Computed values

Crystal  Symmetry  System  Method  Remark  Result
(112) slab of tetragonal MoSi2 with one Pt atom substituted at the Mo site 1.1 Å below its Si-terminated surface  -  -  rev-vdW-DF2  -  height of Pt relative to the top atomic plane of the clean surface -1.33 Å; shift of Pt from its lattice site 0.20 Å; shortest d(Pt–Si) 2.51 Å; shortest d(Pt–Mo) 3.06 Å; atoms-in-molecules (AIM) charge of platinum -1.29 e; maximum displacement of the host atoms 0.38 Å
H-adsorbed Si(111) (θ = 3.9 H/nm², clean starting surface: 2×2 with adatoms and rest atoms)  -  1.53 nm^2 surface supercell  HSE06//r²SCAN+rVV10  r2SCAN+rVV10 missed its lab check on level shifts  highest occupied state of the slab relative to the vacuum level -4.98 eV; conduction band minimum of the slab relative to vacuum -3.62 eV
gaseous tBuBr  -  name: tert-butyl bromide  ωB97X-D3(BJ)  -  ZPE correction 3.342 eV
C  Fd-3m  Al migration by the interstitial mechanism, path: the lowest for long-range travel, charge +1  DFT (r2SCAN)  -  migration energy barrier 0.49 eV
surface step SiCl(ads) → Cl(ads) + Si(ads) on Mo5Si3(110) with Si termination  -  -  optB88-vdW//rev-vdW-DF2  the same calculation in rev-vdW-DF2 missed its lab check; the saddle is mainly another motion than the bond's breaking  activation energy (Ea) relative to the adsorbed reactant state 0.94 eV
Pd in place of one Ir atom 2.2 Å below the Ir(111) surface  -  -  rev-vdW-DF2  this method missed its lab check on pure metals  Pd-for-Ir substitution energy vs. solid palladium and iridium 0.38 eV; E_seg (vs. equivalent site 4.4 Å deep, negative when this site is preferred) -0.01 eV
an adlayer of Cp on Ni(111)  -  0.85 nm² cell  optB88-vdW//rev-vdW-DF2  not checked against measurements  average formation energy per adsorbate at a coverage of 1.2 nm⁻², relative to gas-phase CH4 and H2 4.25 eV; average formation energy per adsorbate at a coverage of 2.4 nm⁻², relative to gas-phase CH4 and H2 4.45 eV; average formation energy per adsorbate at a coverage of 3.5 nm⁻², relative to gas-phase CH4 and H2 4.67 eV
gas-phase reaction e + AsFCl → AsCl + F⁺ + 2e  -  -  ωB97M-V//ωB97X-D3(BJ)  not checked against measurements  thermochemical reaction threshold ΔE(0 K) 21.81 eV